DFT results

compound  symmetry  case  functional  remark  total magnetization of the cell [μ_B]  largest atomic spin magnetic moment [μ_B]
Al₂N₇Sc₂Y₃  R3m  O-on-N substitution (site 2 of 7), 1-in-21 replacement  DFT (PBEsol)  doubtful  0.002  0.000
C₃O₈Sn  C2  Ga-on-C substitution (site 1 of 2), 1-in-6 replacement  DFT (PBEsol)  -  1  0.295
Hf₂Se₆Zr  P3̄m1  Bi-on-Zr substitution, 1-in-4 replacement  PBE+D3(BJ)  doubtful  0.475  0.029
CoLiN₂Sr₂  P4₂/mnm  neutral vacancy on the Co sublattice, 24-atom simulation cell  DFT (PBE)  doubtful: the moment doesn't fit the electron count, so bands are partly filled on this k-mesh  6.206  1.647
ordered W₀.₅Mo₀.₅S₂  R3m  neutral vacancy on the W sublattice, 24-atom simulation cell  PBE+D3(BJ)  doubtful: the moment doesn't fit the electron count, so bands are partly filled on this k-mesh  0.962  0.123
BN  Fmm2  neutral vacancy on the B sublattice, 24-atom simulation cell  DFT (PBE)  -  3  0.789
InGa4AlP6  P1  neutral Ga-on-P antisite (site 2 of 6), 24-atom cell  DFT (PBE)  -  0.000  0.000
ordered Ge₀.₅Si₂.₅N₄  I4̄  neutral vacancy on the N sublattice (next to 3 Si), 28-atom simulation cell  PBE+D3  -  1  0.470
Cd5STe4  Cm  I substituting for Te (site 2 of 4), 1 in 12  DFT (PBEsol)  doubtful  0.481  0.025
ordered Ge₀.₂₅Si₀.₇₅  P3m1  neutral vacancy on the Si sublattice (site 7 of 9), 48-atom simulation cell  AM05  doubtful  0.198  0.017
tetragonal O₂Zr  -  Ta-on-Zr substitution, Ta doping level: 12.5%  DFT-LDA  doubtful: the moment doesn't fit the electron count, so bands are partly filled on this k-mesh  0.770  0.243
NiO  R-3m  N substituting for O, 1 in 14  DFT (PBEsol)  -  0.956  1.248